Relaxed structures from a DFT study of interstitial H near the interface of Si3N4 on the polar faces of Al0.25Ga0.75N

They can include metastable forms and reference structures, such as a clean host or a free molecule. Learned potentials proposed many of the starting structures, and made any amorphous part.

A periodic cell (Al20Ga55H22N146Si50, charge -1), relaxed in r2SCAN:
293
Lattice="11.4786 0 0 -0.4415 11.4701 0 -0.3003 -0.2072 23.7841" pbc="T T T"
H 7.247 10.33 0.006
N 10.206 1.206 0.469
N 0.051 6.624 0.528
N 9.18 4.418 0.666
N 6.999 1.986 0.778
N 3.839 2.719 0.823
N 0.755 3.518 0.829
N 6.091 5.033 0.76
N 2.133 8.902 0.825
N 10.573 9.682 0.802
N 4.327 11.09 0.778
N 1.645 0.419 0.945
N 3.105 5.806 0.94
N 8.307 7.375 0.895
N 5.247 8.046 0.895
N 7.473 10.428 0.988
Ga 8.756 2.503 1.218
Al 0.409 1.679 1.343
Ga 10.148 7.858 1.299
Al 9.257 10.968 1.284
Ga 6.55 0.285 1.421
Ga 3.37 0.898 1.421
Ga 5.693 3.193 1.381
Ga 2.58 4.096 1.438
Ga 10.959 4.875 1.38
Ga 7.84 5.577 1.426
Al 4.767 6.274 1.435
Ga 1.793 7.052 1.353
Al 0.844 10.188 1.393
Ga 6.994 8.637 1.518
Ga 3.907 9.338 1.476
N 8.791 2.518 3.237
N 9.228 10.937 3.211
N 0.358 1.755 3.261
N 5.661 3.323 3.343
N 10.965 4.846 3.297
N 10.102 7.842 3.269
N 0.861 10.075 3.308
N 6.53 0.209 3.366
N 3.492 0.956 3.372
N 2.575 4.057 3.39
N 7.824 5.55 3.352
N 4.824 6.332 3.358
N 1.735 7.114 3.356
N 6.947 8.615 3.43
N 3.896 9.323 3.404
Ga 1.684 0.445 3.9
Ga 10.096 1.241 3.923
Ga 6.999 2.018 3.916
Ga 0.803 3.519 3.95
Ga 9.202 4.288 3.933
Al 3.039 5.83 3.905
Ga 10.546 9.648 3.908
Ga 3.901 2.755 3.972
Al 6.086 5.059 3.956
Ga -0.035 6.611 3.971
Ga 8.332 7.345 3.956
Al 5.215 8.081 3.996
Al 2.136 8.856 3.979
Ga 7.458 10.434 3.951
Ga 4.344 11.145 4.019
N 6.098 5.043 5.842
N 2.991 5.844 5.834
N 1.687 0.458 5.877
N 10.09 1.225 5.878
N 6.981 1.958 5.888
N 3.888 2.75 5.916
N 0.768 3.543 5.906
N 9.246 4.3 5.885
N -0.037 6.559 5.925
N 8.329 7.361 5.895
N 5.184 8.13 5.876
N 2.157 8.852 5.882
N 10.529 9.65 5.863
N 7.417 10.454 5.905
N 4.362 11.128 5.971
Al 6.54 0.212 6.516
Ga 0.378 1.736 6.544
Ga 8.755 2.497 6.497
Ga 5.661 3.259 6.519
Ga 2.562 4.051 6.51
Al 10.976 4.802 6.505
Ga 7.866 5.557 6.479
Ga 4.765 6.32 6.502
Al 1.714 7.096 6.479
Ga 10.106 7.874 6.517
Ga 6.969 8.643 6.49
Al 3.884 9.365 6.511
Ga 0.823 10.144 6.536
Ga 9.205 10.914 6.529
Ga 3.445 0.963 6.551
N 6.523 0.211 8.418
N 8.745 2.497 8.437
N 10.982 4.789 8.399
N 7.812 5.551 8.413
N 1.714 7.096 8.368
N 6.929 8.624 8.433
N 3.905 9.327 8.4
N 3.408 0.998 8.513
N 0.405 1.696 8.515
N 5.616 3.281 8.474
N 2.599 4.005 8.47
N 4.813 6.314 8.46
N 10.093 7.91 8.458
N 0.832 10.188 8.509
N 9.2 10.91 8.479
Ga 9.187 4.309 9.007
Al 6.091 5.03 9.036
Ga -0.052 6.601 9.016
Ga 8.3 7.358 8.999
Al 5.204 8.089 9.019
Ga 10.074 1.23 9.1
Ga 6.965 1.994 9.077
Al 3.884 2.753 9.093
Ga 0.829 3.514 9.121
Ga 3.006 5.813 9.082
Ga 2.137 8.857 9.111
Ga 7.415 10.406 9.075
Ga 4.295 11.131 9.056
Al 1.703 0.448 9.163
Ga 10.546 9.691 9.188
N 9.177 4.308 10.924
N 6.105 4.996 10.926
N -0.036 6.64 10.935
N 8.32 7.378 10.903
N 5.183 8.085 10.903
N 10.048 1.289 11.041
N 7.017 1.975 11.042
N 3.884 2.76 10.989
N 2.945 5.839 11.027
N 7.412 10.407 11.032
N 4.243 11.044 10.993
N 1.664 0.446 11.085
N 0.801 3.491 11.116
N 2.155 8.807 11.078
N 10.537 9.751 11.203
Ga 10.947 4.862 11.512
Ga 6.445 0.162 11.582
Al 0.332 1.702 11.645
Al 8.763 2.576 11.556
Ga 5.65 3.223 11.625
Ga 7.84 5.612 11.557
Ga 4.764 6.269 11.551
Ga 10.074 7.895 11.594
Ga 6.957 8.591 11.55
Al 3.903 9.265 11.607
Ga 3.453 0.963 11.704
Al 1.649 7.068 11.675
Ga 2.587 4.053 11.778
Ga 9.109 11.02 11.765
Ga 0.917 10.113 11.896
H 0.208 1.512 13.219
H 3.681 1.109 13.277
N 6.075 0.001 13.41
N 8.891 2.946 13.354
N 10.763 5.191 13.427
N 4.981 6.11 13.446
N 6.938 8.273 13.428
N 8.037 5.754 13.463
N 1.365 7.144 13.539
N 9.951 7.802 13.479
N 2.942 4.267 13.647
N 4.014 8.695 13.552
N 5.56 3.136 13.711
N 9.006 -0.019 13.789
N 1.511 9.821 13.843
H 6.535 3.382 13.923
H -0.047 4.527 13.858
Si 9.115 4.56 13.913
Si 8.349 7.395 13.984
Si 5.447 7.624 14.04
H 4.218 9.625 13.955
Si -0.247 6.832 14.104
Si 4.542 4.651 14.206
H 0.434 2.658 14.286
Si 2.334 8.346 14.332
H 9.308 10.974 14.368
Si 5.592 1.332 14.45
Si 8.814 1.722 14.536
Si 6.94 11.172 14.478
N 0.538 3.405 14.985
N 7.244 1.377 15.13
Si 2.161 3.896 15.114
Si 0.834 10.586 15.16
N 1.507 0.797 15.363
N 9.179 4.332 15.581
N 10.63 10.657 15.579
N 10.078 1.858 15.691
N 3.357 2.729 15.699
N 5.634 7.671 15.749
N 8.396 7.791 15.681
N 4.647 0.455 15.765
N -0.412 6.777 15.842
N 6.566 10.167 15.779
N 4.703 4.827 15.936
Si 10.592 3.464 16.006
N 2.76 8.071 16.021
Si -0.14 0.819 16.107
Si 2.998 1.165 16.132
H 9.024 5.13 16.181
N 1.95 5.255 16.235
Si 7.007 8.574 16.288
Si 9.759 7.596 16.711
Si 4.53 3.332 16.828
Si 4.321 7.952 16.75
N 1.245 10.047 16.804
Si 5.259 10.859 16.79
H 6.441 2.077 16.929
Si 0.492 5.763 16.983
Si 3.439 5.391 17.051
Si -0.404 10.242 17.3
N 11.066 4.205 17.448
N 4.212 9.585 17.412
Si 2.462 9.192 17.516
N 5.695 2.36 17.572
H 6.805 6.071 17.721
N 10.136 8.919 17.697
N -0.19 0.485 17.808
N 2.61 1.34 17.791
N 9.406 6.417 17.914
N 4.039 6.708 17.947
N 6.867 0.11 18.031
N 3.493 3.997 18.047
N 7.071 8.774 17.995
H 2.048 0.604 18.194
N 0.629 6.775 18.406
Si 7.946 6.02 18.652
Si 7.432 10.361 18.723
Si 2.669 2.725 18.786
Si 10.053 3.921 18.883
H 0.023 10.167 18.879
Si 5.935 1.275 19
N 9.611 2.261 19.013
Si 10.36 0.744 19.25
H 8.621 2.241 19.222
N 8.352 4.463 19.218
Si 10.584 6.557 19.18
N 2.057 8.87 19.282
N 9.034 10.707 19.371
Si 10.309 9.388 19.498
Si 6.525 8.143 19.564
Si 4.269 6.294 19.669
N 5 -0.058 19.82
N 1.299 3.018 19.818
Si 1.599 7.258 19.818
N 10.945 5.015 19.898
N 3.81 2.302 19.981
N 5.425 4.919 20.019
N 2.574 5.847 20.112
N 7.547 6.904 20.104
N 9.98 7.832 20.134
N 4.915 7.936 20.123
N 6.415 2.5 20.215
N 6.68 9.767 20.167
Si 7.094 4.095 20.292
N 2.143 0.292 20.367
Si 1.121 4.65 20.451
Si 3.775 0.735 20.64
Si 4.896 3.374 20.601
Si 1.707 10.043 20.617
Si 4.82 9.752 20.666
Si 1.131 1.58 20.902
N 10.997 0.946 20.995
N 0.029 9.765 21.018
Si 8.771 7.432 21.29
N 0.743 7.313 21.429
H 0.267 8.251 21.468
H -0.317 10.611 21.462
N 3.197 9.878 21.587
Si 7.313 10.11 21.757
N 8.386 0.31 22
N 7.345 4.346 22.035
N 0.78 4.803 22.171
N 9.569 6.045 22.196
N 8.256 8.771 22.181
N 4.087 0.947 22.323
Si 9.827 1.268 22.347
N 4.513 3.652 22.261
N 5.588 10.172 22.267
H 7.582 0.837 22.36
N 1.675 2.281 22.394
N 10.105 3.045 22.375
H 5.458 6.153 22.396
Si -0.141 6.227 22.477
Si 8.965 4.428 22.669
Si 5.762 4.763 22.788
Si 4.099 10.844 22.813
Si 3.427 2.413 22.882
Si 0.374 3.336 22.884
H 1.902 8.679 23.587
H 10.245 9.451 23.558
H 7.954 7.327 23.666
H 4.973 7.896 23.657

A periodic cell (Al20Ga55H22N146Si50, charge -1), relaxed in r2SCAN:
293
Lattice="11.4786 0 0 -0.4415 11.4701 0 -0.3003 -0.2072 23.7841" pbc="T T T"
H 7.227 10.29 0.003
N 10.178 1.171 0.478
N 9.139 4.363 0.699
N -0.045 6.529 0.718
N 4.279 11.047 0.744
N 6.963 1.953 0.789
N 3.818 2.698 0.83
N 6.064 5.009 0.772
N 10.532 9.634 0.842
N 0.723 3.479 0.864
N 8.27 7.342 0.929
N 5.205 8.016 0.909
N 2.077 8.867 0.915
N 1.609 0.383 0.958
N 3.045 5.781 0.96
N 7.438 10.394 0.988
Ga 8.717 2.457 1.234
Al 9.221 10.936 1.298
Ga 6.503 0.247 1.403
Ga 3.342 0.867 1.409
Al 0.379 1.644 1.359
Ga 5.667 3.169 1.391
Al 4.725 6.246 1.439
Ga 1.735 7.018 1.437
Ga 10.093 7.823 1.39
Al 0.8 10.161 1.437
Ga 2.547 4.057 1.464
Ga 10.901 4.79 1.468
Ga 7.807 5.541 1.454
Ga 6.948 8.605 1.524
Ga 3.869 9.309 1.485
N 9.2 10.912 3.224
N 0.335 1.727 3.278
N 8.765 2.487 3.254
N 10.069 7.819 3.335
N 0.829 10.054 3.345
N 6.501 0.18 3.357
N 3.471 0.931 3.368
N 5.641 3.299 3.354
N 2.552 4.029 3.413
N 10.934 4.798 3.368
N 7.801 5.522 3.378
N 4.794 6.302 3.367
N 1.709 7.082 3.415
N 6.919 8.588 3.439
N 3.872 9.3 3.418
Ga 1.667 0.424 3.914
Ga 10.072 1.215 3.937
Ga 6.973 1.986 3.919
Al 3.02 5.799 3.937
Ga 10.516 9.632 3.941
Ga 3.885 2.726 3.981
Ga 0.785 3.482 3.984
Ga 9.166 4.252 3.971
Al 6.061 5.034 3.97
Ga -0.065 6.576 4.011
Ga 8.296 7.32 3.986
Al 5.189 8.056 4.003
Al 2.114 8.836 4.001
Ga 7.428 10.41 3.955
Ga 4.322 11.121 4.023
N 1.681 0.444 5.888
N 10.079 1.209 5.891
N 6.971 1.938 5.894
N 3.882 2.731 5.924
N 0.762 3.523 5.933
N 9.23 4.28 5.915
N 6.088 5.025 5.855
N 2.985 5.82 5.856
N 8.312 7.342 5.918
N 5.174 8.11 5.885
N 2.149 8.835 5.9
N 10.516 9.636 5.888
N 7.404 10.438 5.91
N -0.051 6.538 5.956
N 4.355 11.112 5.976
Al 6.532 0.196 6.524
Ga 8.742 2.478 6.512
Ga 5.655 3.241 6.528
Ga 2.558 4.029 6.526
Al 10.966 4.781 6.526
Ga 7.852 5.54 6.501
Ga 4.76 6.302 6.517
Al 1.707 7.076 6.488
Ga 10.093 7.857 6.531
Ga 6.957 8.629 6.5
Al 3.881 9.35 6.516
Ga 0.816 10.13 6.543
Ga 9.19 10.9 6.539
Ga 3.441 0.945 6.556
Ga 0.369 1.716 6.556
N 6.53 0.206 8.427
N 10.983 4.777 8.418
N 7.815 5.543 8.433
N 1.721 7.081 8.372
N 6.937 8.618 8.441
N 3.92 9.319 8.402
N 3.417 0.99 8.515
N 0.408 1.688 8.52
N 8.748 2.491 8.45
N 5.625 3.274 8.485
N 2.606 3.993 8.483
N 4.822 6.305 8.472
N 10.096 7.9 8.468
N 0.839 10.18 8.51
N 9.2 10.905 8.485
Ga 9.19 4.302 9.026
Ga -0.045 6.593 9.018
Ga 8.305 7.35 9.01
Al 5.217 8.08 9.025
Ga 10.078 1.225 9.103
Ga 6.973 1.989 9.09
Al 3.895 2.743 9.098
Ga 0.835 3.504 9.128
Al 6.099 5.022 9.053
Ga 3.016 5.804 9.086
Ga 2.151 8.845 9.095
Ga 7.42 10.399 9.082
Ga 4.304 11.124 9.06
Al 1.712 0.444 9.155
Ga 10.551 9.685 9.178
N 9.193 4.314 10.944
N 6.126 4.997 10.945
N -0.014 6.642 10.935
N 8.34 7.378 10.913
N 5.216 8.082 10.907
N 10.066 1.296 11.039
N 3.908 2.755 10.99
N 2.967 5.838 11.028
N 2.189 8.8 11.047
N 7.432 10.409 11.04
N 4.266 11.046 10.996
N 1.683 0.453 11.065
N 7.042 1.982 11.056
N 0.819 3.49 11.123
N 10.557 9.754 11.183
Ga 10.97 4.866 11.515
Ga 6.466 0.168 11.582
Al 0.351 1.7 11.637
Al 8.79 2.581 11.573
Ga 5.668 3.225 11.632
Ga 7.86 5.621 11.584
Ga 4.783 6.274 11.561
Ga 10.097 7.902 11.582
Ga 6.985 8.594 11.564
Al 3.932 9.266 11.595
Ga 3.468 0.96 11.706
Al 1.675 7.075 11.66
Ga 2.612 4.05 11.768
Ga 0.95 10.113 11.83
Ga 9.136 11.026 11.752
H 0.214 1.489 13.209
H 3.672 1.109 13.271
N 6.119 0.036 13.414
N 8.966 2.958 13.375
N 10.803 5.219 13.428
N 6.994 8.288 13.449
N 8.085 5.781 13.495
N 5.013 6.124 13.455
N 1.404 7.187 13.523
N 9.997 7.837 13.469
N 4.079 8.717 13.529
N 2.978 4.266 13.626
N 5.596 3.152 13.724
N 1.583 9.874 13.721
N 9.057 0.013 13.775
H 6.569 3.411 13.929
H -0.008 4.554 13.862
Si 9.165 4.581 13.926
H 4.285 9.649 13.927
Si 8.413 7.428 14.01
Si -0.203 6.864 14.082
Si 5.5 7.632 14.052
Si 4.567 4.666 14.213
H 0.439 2.66 14.276
Si 2.396 8.387 14.294
H 9.353 10.99 14.345
Si 5.651 1.368 14.458
Si 6.997 11.198 14.458
Si 8.873 1.734 14.555
N 0.549 3.418 14.96
Si 0.889 10.678 14.992
N 7.3 1.398 15.135
Si 2.184 3.897 15.082
N 1.522 0.879 15.312
N 10.677 10.673 15.503
N 9.217 4.332 15.593
N 3.377 2.763 15.706
N 8.504 7.863 15.719
N 4.7 0.51 15.756
N 10.113 1.848 15.767
N -0.375 6.793 15.815
N 5.714 7.665 15.76
N 6.663 10.198 15.766
N 4.716 4.855 15.943
Si 10.631 3.467 16.017
N 2.839 8.102 15.964
Si -0.083 0.818 16.133
Si 3.024 1.198 16.124
H 9.057 5.127 16.197
N 1.972 5.266 16.159
Si 7.069 8.601 16.29
N 1.355 10.1 16.549
Si 4.373 7.955 16.741
Si 5.353 10.909 16.747
Si 9.863 7.599 16.753
H 6.443 2.138 16.925
Si 4.529 3.374 16.853
Si 0.522 5.736 16.918
Si 3.427 5.424 17.031
Si -0.253 10.2 17.113
N 4.343 9.626 17.29
N -0.373 4.216 17.448
Si 2.592 9.367 17.372
N 5.705 2.403 17.582
H 6.907 6.084 17.708
N -0.086 0.309 17.846
N 2.607 1.382 17.775
N 10.444 8.909 17.803
N 6.93 0.161 18.02
N 9.495 6.47 17.973
N 4.023 6.717 17.951
N 7.145 8.792 17.996
N 3.462 4.047 18.056
H 2.152 0.607 18.236
N 0.727 6.65 18.347
H 1.296 7.5 18.414
H 8.821 2.148 18.488
Si 8.026 6.024 18.666
Si 7.442 10.38 18.725
Si 2.658 2.76 18.803
Si 10.119 3.908 18.917
N 2.12 9.203 18.937
Si 5.962 1.302 18.997
N 9.714 2.214 18.973
N 8.404 4.444 19.206
Si 10.737 6.551 19.222
Si 10.424 0.677 19.272
N 9.057 10.652 19.355
Si 10.239 9.292 19.529
Si 6.555 8.149 19.556
Si 4.253 6.326 19.669
N 5.019 -0.013 19.781
N 1.294 3.071 19.843
N 10.975 5.016 19.939
N 3.814 2.342 19.98
N 5.455 4.94 20.01
N 7.591 6.917 20.099
N 4.939 7.953 20.077
N 6.417 2.507 20.218
N 10.079 7.751 20.237
N 6.68 9.781 20.152
N 2.152 0.375 20.348
Si 7.126 4.074 20.276
Si 1.755 10.095 20.276
Si 1.144 4.725 20.499
N 2.646 5.809 20.473
N 0.047 9.862 20.543
Si 3.788 0.763 20.628
Si 4.904 3.408 20.596
Si 4.8 9.765 20.605
Si 1.145 1.625 20.91
N 11.01 0.946 21.006
H -0.302 10.65 21.092
Si 8.782 7.4 21.322
N 3.165 9.916 21.444
H 0.498 8.278 21.724
Si 7.287 10.103 21.755
Si 2.549 6.89 21.895
N 8.375 0.297 21.986
N 7.351 4.311 22.034
N 0.801 7.361 22.056
N 8.272 8.78 22.159
N 5.55 10.151 22.234
N 4.086 0.946 22.319
H 7.561 0.856 22.266
N 4.525 3.65 22.27
N 0.733 4.842 22.251
N 9.519 6.025 22.287
Si 9.816 1.251 22.352
N 1.675 2.312 22.412
N 10.103 3.029 22.394
H 5.515 6.146 22.407
Si 8.94 4.384 22.707
Si -0.254 6.208 22.71
Si 5.776 4.747 22.793
Si 4.051 10.815 22.763
Si 3.432 2.413 22.884
Si 0.364 3.337 22.919
H 10.182 9.382 23.601
H 7.945 7.269 23.698
H 4.885 7.845 23.669
H 1.805 8.615 23.678

A periodic cell (Al20Ga55H22N146Si50, charge +1), relaxed in r2SCAN:
293
Lattice="11.4786 0 0 -0.4415 11.4701 0 -0.3003 -0.2072 23.7841" pbc="T T T"
H 7.269 10.319 0.017
N 10.199 1.196 0.466
N 0.045 6.628 0.543
N 9.177 4.407 0.681
N 6.991 1.98 0.774
N 3.835 2.714 0.834
N 0.752 3.518 0.839
N 6.092 5.026 0.769
N 2.128 8.897 0.839
N 10.566 9.678 0.818
N 4.309 11.079 0.776
N 1.639 0.415 0.933
N 3.103 5.804 0.933
N 8.306 7.369 0.918
N 5.246 8.041 0.907
N 7.471 10.421 1
Ga 8.738 2.497 1.248
Ga 10.142 7.858 1.337
Al 9.252 10.964 1.313
Ga 6.542 0.28 1.427
Ga 3.359 0.893 1.44
Al 0.409 1.674 1.356
Ga 5.691 3.186 1.403
Ga 10.954 4.867 1.407
Ga 1.798 7.048 1.379
Al 0.843 10.188 1.412
Ga 2.584 4.099 1.459
Ga 7.837 5.571 1.451
Al 4.763 6.269 1.452
Ga 6.988 8.631 1.543
Ga 3.904 9.329 1.497
N 9.229 10.937 3.228
N 0.36 1.753 3.268
N 8.792 2.514 3.25
N 10.966 4.844 3.313
N 10.105 7.842 3.292
N 0.863 10.077 3.32
N 6.529 0.207 3.37
N 3.491 0.954 3.382
N 5.664 3.32 3.356
N 2.577 4.057 3.403
N 7.826 5.546 3.369
N 4.824 6.328 3.37
N 1.738 7.112 3.37
N 6.95 8.613 3.449
N 3.899 9.321 3.419
Ga 1.686 0.444 3.923
Ga 10.1 1.241 3.941
Ga 6.999 2.013 3.935
Al 3.043 5.829 3.929
Ga 10.55 9.65 3.93
Ga 3.904 2.754 3.988
Ga 0.807 3.516 3.967
Ga 9.203 4.286 3.954
Al 6.088 5.057 3.975
Ga -0.03 6.609 3.993
Ga 8.334 7.343 3.978
Al 5.217 8.078 4.014
Al 2.138 8.857 3.996
Ga 7.457 10.434 3.969
Ga 4.345 11.144 4.034
N 1.695 0.461 5.893
N 10.099 1.229 5.893
N 6.989 1.959 5.902
N 3.896 2.751 5.93
N 0.776 3.544 5.921
N 9.254 4.3 5.902
N 6.107 5.044 5.859
N 2.999 5.845 5.852
N -0.029 6.559 5.942
N 8.337 7.361 5.912
N 5.192 8.13 5.892
N 2.165 8.853 5.897
N 10.538 9.652 5.88
N 7.424 10.456 5.92
N 4.37 11.13 5.984
Al 6.548 0.214 6.529
Ga 8.763 2.5 6.512
Ga 5.67 3.26 6.533
Ga 2.57 4.052 6.523
Al 10.984 4.803 6.522
Ga 7.874 5.558 6.496
Ga 4.775 6.321 6.517
Al 1.722 7.097 6.492
Ga 10.115 7.874 6.53
Ga 6.978 8.644 6.502
Al 3.894 9.367 6.522
Ga 0.833 10.147 6.549
Ga 9.213 10.917 6.539
Ga 3.454 0.965 6.562
Ga 0.386 1.738 6.558
N 6.537 0.217 8.434
N 10.993 4.793 8.42
N 7.828 5.556 8.433
N 1.727 7.098 8.383
N 6.946 8.627 8.447
N 3.922 9.331 8.414
N 3.423 1.004 8.527
N 0.42 1.702 8.531
N 8.759 2.504 8.456
N 5.632 3.285 8.492
N 2.612 4.008 8.485
N 4.827 6.317 8.477
N 10.108 7.912 8.474
N 0.849 10.195 8.525
N 9.214 10.917 8.492
Ga 9.2 4.314 9.025
Al 6.107 5.035 9.046
Ga -0.038 6.605 9.025
Ga 8.316 7.362 9.011
Al 5.222 8.092 9.026
Ga 10.089 1.238 9.106
Ga 6.981 1.999 9.088
Al 3.899 2.76 9.101
Ga 0.843 3.519 9.13
Ga 3.021 5.816 9.087
Ga 2.155 8.86 9.11
Ga 7.429 10.41 9.076
Ga 4.309 11.137 9.059
Al 1.72 0.458 9.17
Ga 10.561 9.695 9.182
N 6.127 5.005 10.941
N 8.343 7.386 10.924
N 5.209 8.091 10.915
N 3.902 2.769 11.005
N 9.193 4.316 10.952
N 2.964 5.844 11.038
N -0.017 6.646 10.952
N 7.432 10.413 11.04
N 4.261 11.053 11.003
N 1.693 0.462 11.107
N 10.071 1.299 11.054
N 7.038 1.982 11.064
N 0.817 3.499 11.133
N 2.179 8.809 11.084
N 10.56 9.759 11.207
Ga 10.966 4.869 11.518
Ga 4.782 6.275 11.549
Ga 6.466 0.167 11.579
Al 8.785 2.58 11.573
Ga 5.672 3.235 11.624
Ga 7.858 5.623 11.57
Ga 10.1 7.906 11.592
Ga 6.98 8.602 11.552
Al 3.928 9.272 11.601
Ga 3.487 0.975 11.704
Al 0.351 1.714 11.655
Al 1.672 7.073 11.673
Ga 9.131 11.028 11.74
Ga 2.601 4.062 11.777
Ga 0.942 10.122 11.857
H 0.221 1.526 13.236
H 3.798 1.15 13.299
N 6.084 -0.013 13.41
N 8.938 2.948 13.383
N 6.973 8.292 13.446
N 10.788 5.205 13.454
N 8.069 5.778 13.494
N 5.001 6.112 13.45
N 9.991 7.825 13.495
N 1.395 7.153 13.554
N 4.053 8.696 13.56
N 5.565 3.148 13.719
N 2.94 4.28 13.659
N 9.012 0.001 13.802
N 1.569 9.832 13.821
H 6.536 3.39 13.946
H -0.02 4.539 13.865
Si 9.138 4.569 13.924
H 4.262 9.633 13.945
Si 8.387 7.422 13.978
Si 5.483 7.62 14.034
Si -0.215 6.843 14.098
Si 4.548 4.657 14.203
H 0.427 2.663 14.287
Si 2.384 8.348 14.316
H 9.303 10.97 14.345
Si 5.565 1.332 14.411
Si 6.944 11.187 14.474
Si 8.816 1.725 14.559
N 0.539 3.388 15.013
N 7.233 1.386 15.125
Si 2.165 3.896 15.117
Si 0.9 10.612 15.108
N 1.511 0.816 15.366
N 9.184 4.321 15.596
N 10.673 10.642 15.579
N 3.36 2.738 15.709
N 8.452 7.877 15.701
N 4.643 0.454 15.764
N 10.071 1.838 15.774
N 5.686 7.651 15.751
N 6.583 10.184 15.786
N 4.702 4.837 15.939
N -0.39 6.788 15.871
Si 10.596 3.46 16.021
N 2.802 8.057 16.017
Si -0.108 0.831 16.121
Si 3.017 1.176 16.139
H 8.987 5.097 16.21
N 1.941 5.253 16.256
Si 7.017 8.599 16.289
Si 9.762 7.523 16.698
Si 4.371 7.921 16.745
Si 4.538 3.344 16.831
N 1.333 10.068 16.766
Si 5.268 10.874 16.771
H 6.419 2.062 16.909
Si 0.489 5.732 17.004
Si 3.443 5.392 17.051
Si -0.297 10.273 17.183
N 4.269 9.569 17.399
N 11.052 4.215 17.468
Si 2.544 9.183 17.461
N 5.699 2.365 17.572
H 6.803 6.047 17.694
N 2.601 1.353 17.788
N -0.132 0.354 17.876
N 10.526 8.859 17.855
N 6.861 0.126 18.029
N 9.385 6.46 17.958
N 4.051 6.701 17.952
H -0.09 8.218 18
N 7.109 8.764 18.004
N 3.496 4.006 18.053
H 2.097 0.6 18.229
N 0.573 6.786 18.442
H 8.737 2.131 18.485
Si 7.91 5.994 18.66
Si 7.37 10.359 18.726
Si 2.677 2.733 18.788
Si 10.054 3.875 18.911
Si 5.917 1.283 19.004
N 9.623 2.202 18.98
N 8.361 4.438 19.203
N 2.08 8.853 19.197
Si 10.366 0.7 19.287
Si 10.547 6.48 19.26
N 9.006 10.65 19.312
Si 6.506 8.131 19.576
Si 10.116 9.319 19.607
Si 4.282 6.276 19.669
N 4.981 -0.063 19.806
N 1.301 3.024 19.819
Si 1.61 7.268 19.829
N 10.943 4.961 19.929
N 3.817 2.304 19.975
N 5.428 4.906 20.013
N 2.557 5.852 20.117
N 7.5 6.868 20.11
N 4.896 7.929 20.118
N 6.403 2.479 20.228
N 9.904 7.765 20.182
N 6.652 9.76 20.17
Si 7.115 4.042 20.304
N 2.146 0.317 20.361
Si 1.138 4.639 20.483
N -0.024 9.895 20.537
Si 1.73 10.067 20.466
Si 4.896 3.374 20.611
Si 3.781 0.746 20.65
Si 4.787 9.745 20.658
Si 1.133 1.598 20.909
N 10.989 0.937 20.993
H -0.364 10.745 21.015
Si 8.692 7.37 21.342
N 0.71 7.361 21.427
H 0.187 8.237 21.413
N 3.146 9.873 21.537
Si 7.262 10.105 21.776
N 8.371 0.292 21.988
N 7.35 4.323 22.037
N 0.775 4.824 22.186
N 9.551 6.026 22.214
N 8.23 8.767 22.163
H 7.559 0.85 22.282
N 4.076 0.943 22.327
N 4.507 3.65 22.265
N 5.536 10.153 22.256
Si 9.804 1.26 22.388
N 1.67 2.296 22.392
N 10.109 3.036 22.374
H 5.475 6.14 22.391
Si -0.158 6.236 22.522
Si 8.957 4.4 22.697
Si 5.764 4.752 22.805
Si 4.057 10.832 22.819
Si 3.427 2.413 22.902
Si 0.372 3.345 22.904
H 1.907 8.668 23.602
H 10.216 9.449 23.578
H 7.946 7.309 23.692
H 4.972 7.889 23.67
